Calculated properties

tetragonal Co₂Ge₂HfNi (P-4m2); MACE-MPA-0 (machine-learned potential); ΔHf: -0.18 eV per atom
orthorhombic CaF₄Mg (Cmcm); GGA-PBEsol; ΔHf: -3.63 eV per atom
tetragonal CrPd₃Pt₄ (I4/mmm); GGA-PBEsol; ΔHf: -0.13 eV per atom
La2CoCuGe2 (P-6m2); GGA-PBEsol; ΔHf: -0.60 eV per atom
LiRuO3 (R-3m); MACE-MPA-0 (machine-learned potential); ΔHf: -1.20 eV per atom
monoclinic Mo₅Ti₂ (C2/m); RPA@r2SCAN; ΔHf: -0.11 eV per atom
rhombohedral Bi₂Cu₃K₂Rb (R-3m); LDA (remark: doubtful: it includes the strain energy of another functional's geometry); ΔHf: -0.07 eV per atom
tetragonal Mo₄N₄V (I4/m); HSE (remark: doubtful: it includes the strain energy of another functional's geometry); ΔHf: -0.38 eV per atom
rhombohedral Ga₃InS₄ (R3m); r2SCAN+D4 (remark: doubtful: it includes the strain energy of another functional's geometry); ΔHf: -0.77 eV per atom
rhombohedral tantalum diselenide (R-3m); LDA (remark: doubtful: it includes the strain energy of another functional's geometry); ΔHf: -0.76 eV per atom
orthorhombic SSe₃Zr₂ (Pmm2); r2SCAN+D3(BJ); ΔHf: -1.47 eV per atom
rhombohedral NiRh₄ (R-3m); r²SCAN (remark: doubtful: it includes the strain energy of another functional's geometry); ΔHf: 0.04 eV per atom